compound & theory & remark & ZPE-uncorrected reaction energy (electronic energies only) [eV] & free energy of reaction, ΔGr, at 200 °C and a partial pressure of 1 bar for each gas [eV] & free energy of reaction, ΔGr, at 300 °C and a partial pressure of 1 bar for each gas [eV] & free energy of reaction, ΔGr, at 400 °C and a partial pressure of 1 bar for each gas [eV] \\
\hline
reaction ZrCpCl3(g) + 35/2 Al(CH3)3(g) → ZrAl3(s) + 23/2 AlCp(g) + 3 AlCl(g) + 105/2 H2(g) & RPBE//rev-vdW-DF2 & this method missed its lab check, putting depositions too far uphill & 44.11 & 14.18 & 9.67 & 5.09 \\